{"compound": "monoclinic HfO₂", "space_group": "P2₁/c, #14", "system": "complex of F incorporated on the O sublattice and Sc incorporated on the Hf sublattice, charge -1, spin 1/2, on the O site with 3 Hf at a mean 2.08 Å, about C1 symmetry, nucleus: Sc with 6 O at 2.05 to 2.31 Å and 1 F at 2.19 Å, part of the defect, 4.21 Å from the atom with the most spin", "method": "DD-PBE0 on HSE06 geometries", "net spin on the atom (in its Voronoi cell) [electrons]": 0.001}
{"compound": "alpha-Al₂O₃", "space_group": "R3̄c, #167", "system": "Ru at an interstitial site, charge -1, spin 1/2, about C1 symmetry, nucleus: Ru with 4 O at 2.01 to 2.52 Å and 3 Al at 2.19 to 2.28 Å, part of the defect and with the most spin", "method": "PBEsol on HSE06 geometries", "remark": "this charge is never the stable one", "net spin on the atom (in its Voronoi cell) [electrons]": 0.664}
{"compound": "zinc-blende GaAs", "space_group": "F-43m", "system": "Zr on Ga's site, charge 0, spin 1/2, about D2 symmetry, nucleus: Ga with 4 As at 2.44 to 2.46 Å, 4.06 Å from the atom with the most spin, mean of 4 alike", "method": "HSE06", "net spin on the atom (in its Voronoi cell) [electrons]": 0.015, "net s spin on the atom (in its PAW sphere) [electrons]": 0.009, "net p spin on the atom (in its PAW sphere) [electrons]": 0.007}
{"compound": "hexagonal La₂O₃", "space_group": "P3̄m1, #164", "system": "complex of Hf incorporated on the La sublattice and interstitial O, charge 0, spin 1/2, about Cs symmetry, nucleus: La with 7 O at 2.28 to 2.78 Å, 5.49 Å from the atom with the most spin", "method": "r2SCAN on HSE06 geometries", "remark": "this charge is never the stable one", "net spin on the atom (in its Voronoi cell) [electrons]": 0.001}
{"compound": "diamond (C)", "system": "substitutional Pd atom, charge +1, spin 1/2, about C3v symmetry, nucleus: C with 3 C at 1.49 Å and 1 Pd at 1.86 Å, with the most spin", "method": "r2SCAN on HSE06 geometries", "net spin on the atom (in its Voronoi cell) [electrons]": 0.431}
{"compound": "diamond cubic Si", "system": "substitutional S atom, charge +1, spin 1/2, about Td symmetry, nucleus: Si with 4 Si at 2.35 to 2.37 Å, 3.77 Å from the atom with the most spin, mean of 12 alike", "method": "PBEsol on HSE06 geometries", "net spin on the atom (in its Voronoi cell) [electrons]": 0.009}
{"compound": "3C-SiC", "space_group": "F-43m", "system": "Al on Si's site next to a vacancy of C, 3C polytype, charge 0, spin 1/2, about Cs symmetry, nucleus: Si with 4 C at 1.88 to 1.90 Å, 3.04 Å from the atom with the most spin", "method": "PBEsol on HSE06 geometries", "remark": "another electronic state than HSE06's", "net spin on the atom (in its Voronoi cell) [electrons]": 0.010}
{"compound": "wurtzite AlN", "space_group": "P6₃mc, #186", "system": "complex of C incorporated on the N sublattice and O incorporated on the N sublattice, charge -1, spin 1/2, about Cs symmetry, nucleus: C with 4 Al at 1.89 to 1.90 Å, part of the defect, 3.57 Å from the atom with the most spin", "method": "r2SCAN on HSE06 geometries", "remark": "this charge is never the stable one", "net spin on the atom (in its Voronoi cell) [electrons]": 0.003}
{"compound": "α-quartz SiO₂", "space_group": "P3₂21, #154", "system": "complex of Al incorporated on the Si sublattice and Zr incorporated on the Si sublattice, charge 0, spin 1/2, about C1 symmetry, nucleus: Si with 4 O at 1.60 to 1.62 Å, 5.45 Å from the atom with the most spin", "method": "HSE06", "remark": "HSE06, which gave the structure, may spread the hole too far", "net spin on the atom (in its Voronoi cell) [electrons]": 0.000}
{"compound": "HfZrO₄", "space_group": "Pc, #7", "system": "Rh incorporated on the Hf sublattice, polar orthorhombic phase, Hf and Zr in alternate (001) planes, charge 0, spin 1/2, about C1 symmetry, nucleus: Hf with 7 O at 2.02 to 2.35 Å, 3.44 Å from the atom with the most spin", "method": "PBEsol on HSE06 geometries", "net spin on the atom (in its Voronoi cell) [electrons]": 0.001}
{"compound": "wurtzite GaN", "system": "complex of Mn incorporated on the Ga sublattice and Sc incorporated on the Ga sublattice, charge -1, spin 5/2, about Cs symmetry, nucleus: Mn with 4 N at 2.06 to 2.08 Å, part of the defect and with the most spin", "method": "PBEsol on HSE06 geometries", "net spin on the atom (in its Voronoi cell) [electrons]": 4.314}
{"compound": "β-Ga2O3", "space_group": "C2/m", "system": "Mo on Ga's site, charge 0, spin 3/2, on the Ga site with 6 O at a mean 2.00 Å, about Cs symmetry, nucleus: Mo with 6 O at 2.06 to 2.13 Å, part of the defect and with the most spin", "method": "r2SCAN on HSE06 geometries", "net spin on the atom (in its Voronoi cell) [electrons]": 2.417}
{"compound": "BN", "space_group": "F-43m", "system": "Si on B's site, charge 0, spin 1/2, about C3v symmetry, nucleus: Si with 4 N at 1.68 to 1.69 Å, part of the defect and with the most spin", "method": "r2SCAN on HSE06 geometries", "remark": "this charge is never the stable one; the cell is far too small for this state", "net spin on the atom (in its Voronoi cell) [electrons]": 0.038}
{"compound": "zinc blende SiGe", "space_group": "F4̄3m, #216", "system": "Cr incorporated on the Si sublattice, an ordered alloy, charge 0, spin 1, about Td symmetry, nucleus: Si with 4 Ge at 2.40 Å, 6.79 Å from the atom with the most spin, mean of 12 alike", "method": "PBEsol on HSE06 geometries", "remark": "may be spin-contaminated", "net spin on the atom (in its Voronoi cell) [electrons]": 0.000}
{"compound": "HfSiO4", "space_group": "I41/amd", "system": "Ti on Hf's site next to a vacancy of O, charge -2, spin 1, about Cs symmetry, nucleus: Si with 3 O at 1.69 to 1.70 Å, 2.85 Å from the atom with the most spin", "method": "DD-PBE0 on HSE06 geometries", "net spin on the atom (in its Voronoi cell) [electrons]": 0.044}
{"compound": "rutile GeO₂", "system": "Hg incorporated on the Ge sublattice, charge -1, spin 1/2, about D2h symmetry, nucleus: Ge with 6 O at 1.86 to 1.91 Å, 5.77 Å from the atom with the most spin, mean of 2 alike", "method": "r2SCAN on HSE06 geometries", "net spin on the atom (in its Voronoi cell) [electrons]": 0.000}